Simulation summary

zinc telluride, As substitutional on Te, q = -1, no scattering by free electrons or holes by HSE06 (partly with r²SCAN force constants) + T-matrix and Boltzmann transport (remark: the same calculation in r2SCAN missed its lab check on dopants that give free carriers; the defect's scattering is probably a little low) → k_L (300 K, defect conc. 1e17 cm⁻³) 17.9 W/(m·K), κ_ph (T = 300 K, n_def = 1 × 10¹⁸ cm⁻³) 17.9 W/(m·K), lattice thermal conductivity at 300 K for a defect concentration of 1 × 10¹⁹ cm⁻³ 17.7 W/(m·K), lattice thermal conductivity κ_L (300 K, 1e20 defects/cm³) 16.1 W/(m·K), lattice thermal conductivity at 300 K for a defect concentration of 1 × 10²¹ cm⁻³ 10.1 W/(m·K)
bare, unpassivated (001) surface of the C54 polymorph of TiSi2, C atom (bonded to 3 H and N; C-N 1.47 Å; one of 4 alike) of intact adsorbed Sn(NMe2)4, θ = 0.64 nm⁻² by r²SCAN ΔSCF on r²SCAN+rVV10 geometries (remark: its lab check passed, but had no case like this; the thin slab distorts; the surface is metastable, as it has a lower form; partly dissociated, with a bond stretched by over 18%; at best metastable, as a reacted form is lower) → C 1s BE (vs. E_F, one-point calibration to experiment) 285.44 eV
polar orthorhombic (Pca21) ZrO2, (011) film, equibiaxial strain -1% (tensile positive) by r²SCAN+rVV10 → average anion off-centring along the polar direction, relative to the fluorite sites 0.295 Å
aluminum nitride, complex formed by a vacant N site and a Si substitutional on Al, spin-polarized, total moment 0 μB at charge state 0 and 1 μB at charge state -1 by DD-r²SCAN (remark: a lower electronic state was found; such values missed their lab check) → PL band width W(0 K) for hole capture by the -1 state 0.54 eV
S diffusing along the (20-21)[1-210] STGB of hcp Ru by r2SCAN (remark: this method missed its lab check) → segregation energy from the energetically most favorable site in bulk ruthenium (negative if exothermic) -1.59 eV
HfZrO4 (Pc), Al on Zr's site next to W on Hf's site, polar orthorhombic phase, Hf and Zr in alternate (001) planes, charge -2, spin 3/2, about C1 symmetry, nucleus: Zr with 7 O at 2.05 to 2.24 Å, 3.42 Å from the atom with the most spin by PBEsol on HSE06 geometries → Voronoi atomic spin population ρ 0.017 electrons
B1 lead(II) sulfide, Pd in an interstitial position by r²SCAN+rVV10 → Bader charge of the Pd atom in charge state 0 -0.12 e
α-quartz SiO2 (P3221), Hf on Si's site next to N on O's site, charge +1, spin 1, about C1 symmetry, nucleus: Hf with 5 O at 1.88 to 2.86 Å and 1 N at 2.33 Å, part of the defect, 2.33 Å from the atom with the most spin by HSE06 → Voronoi atomic spin population ρ -0.021 electrons, N_s↑ − N_s↓ in the atom's PAW sphere -0.001 electrons, p-projected spin magnetization within the atom's PAW sphere -0.001 electrons, d contribution to the site's PAW-sphere spin magnetisation -0.021 electrons